DFT results

Calculations on Na2PO8Cl in P3 (+3% uniaxial strain along [0001], other dimensions held) with RPBE (remark: doubtful: it relaxed to a cell whose proportions differ from the given one's by over 8%) yield a strain energy of 2.022 meV atom⁻¹ and a uniaxial tensile stress (negative in compression) of 0.898 GPa.
Calculations on ordered Al₀.₇₅Ga₀.₂₅N in Pm3̄m (ε_biax = +2.25% in the (001) plane, all other strains zero) with LAK yield a strain energy of 14.58 meV atom⁻¹ and an average in-plane stress (σ_xx + σ_yy)/2 (tensile > 0) of 12.64 GPa.
With PW91, we obtain for Pb₃Si₂Sn₃ in P3m1 (ε_[11̄00] = -1%, uniaxial) (remark: doubtful: it includes the strain energy of another functional's geometry) a strain energy of 0.325 meV atom⁻¹.
With MACE-MPA-0+D3(BJ) (machine-learned potential), we obtain for beta-SnS in Cmcm (-1.5% biaxial strain in the (100) plane, other dimensions held) a strain energy of 2.781 meV atom⁻¹ and an average in-plane stress (σ_xx + σ_yy)/2 (tensile > 0) of -1.329 GPa.